Computed values

When [Cu(C4H4O4)(H2O)5](aq) (octahedral, doublet, ligand bound by 1 carboxyl O; ligand, in any protonation state: succinate) is calculated with ωB97M-V/SMD//B3LYP-D4 with no outer waters, the Wiberg bond index (WBI) for Cu–O(carboxyl) is 0.24, the smallest WBI between Cu and a coordinated water molecule is 0.06 and the largest Wiberg index between copper and any aqua ligand is 0.18.